compound; system; method; remark; maximum total electron-impact ionization cross section [Å²]; peak position of the electron-impact ionization cross section [eV]
gaseous SnMe2I; name: iododimethyltin; binary-encounter-Bethe (BEB) theory on Hartree-Fock orbitals with an ωB97M-V threshold; not checked against measurements; 15.5; 59
gaseous SiMe2(SiH3); name: dimethyl(silyl)silicon; binary-encounter-Bethe (BEB) theory on Hartree-Fock orbitals with an ωB97M-V threshold; not checked against measurements; 14.0; 63
gaseous BH(NMe2); name: (dimethylamido)hydridoboron; binary-encounter-Bethe (BEB) theory on Hartree-Fock orbitals with an ωB97M-V threshold; not checked against measurements; 9.90; 74
gaseous Ga(vinyl)3; name: trivinylgallium; binary-encounter-Bethe (BEB) theory on Hartree-Fock orbitals with an ωB97M-V threshold; not checked against measurements; 17.5; 72
gaseous TeOF; name: fluorooxotellurium; binary-encounter-Bethe (BEB) theory on Hartree-Fock orbitals with an ωB97M-V threshold; not checked against measurements; 6.14; 84
gaseous IrMeF2; name: difluoro(methyl)iridium; binary-encounter-Bethe (BEB) theory on Hartree-Fock orbitals with an ωB97M-V threshold; "not checked against measurements; Hartree-Fock's electronic state may differ from DFT's"; 9.41; 95
gaseous Ru(allyl)(CO)2; name: (allyl)dicarbonylruthenium; binary-encounter-Bethe (BEB) theory on Hartree-Fock orbitals with an ωB97M-V threshold; "not checked against measurements; Hartree-Fock's electronic state may differ from DFT's"; 17.6; 82
gaseous BCl(NMe2)2; name: chlorobis(dimethylamino)borane; binary-encounter-Bethe (BEB) theory on Hartree-Fock orbitals with an ωB97M-V threshold; not checked against measurements; 19.9; 76
gaseous Ir(O2CH); name: (formato)iridium; binary-encounter-Bethe (BEB) theory on Hartree-Fock orbitals with an ωB97M-V threshold; "not checked against measurements; Hartree-Fock's electronic state may differ from DFT's; a ground state's spin is unsure"; 10.9; 84
gaseous WH2Cl4; name: tetrachlorodihydridotungsten; binary-encounter-Bethe (BEB) theory on Hartree-Fock orbitals with an ωB97M-V threshold; "not checked against measurements; Hartree-Fock's electronic state may differ from DFT's"; 16.7; 72
gaseous Sb(vinyl); name: vinylantimony; binary-encounter-Bethe (BEB) theory on Hartree-Fock orbitals with an ωB97M-V threshold; not checked against measurements; 9.82; 58
gaseous InBr; name: indium monobromide; binary-encounter-Bethe (BEB) theory on Hartree-Fock orbitals with an ωB97M-V threshold; not checked against measurements; 8.59; 61
gaseous RhCp(CO)(PH3); name: carbonyl(cyclopentadienyl)(phosphine)rhodium; binary-encounter-Bethe (BEB) theory on Hartree-Fock orbitals with an ωB97M-V threshold; "not checked against measurements; Hartree-Fock's electronic state may differ from DFT's"; 23.2; 76
gaseous SbH2(tBu); name: (tert-butyl)dihydridoantimony; binary-encounter-Bethe (BEB) theory on Hartree-Fock orbitals with an ωB97M-V threshold; not checked against measurements; 16.0; 67
gaseous CaCl2; name: calcium dichloride; binary-encounter-Bethe (BEB) theory on Hartree-Fock orbitals with an ωB97M-V threshold; not checked against measurements; 10.2; 60
gaseous Zr(OH)4; name: tetrahydroxozirconium; binary-encounter-Bethe (BEB) theory on Hartree-Fock orbitals with an ωB97M-V threshold; "not checked against measurements; Hartree-Fock's electronic state may differ from DFT's"; 11.4; 92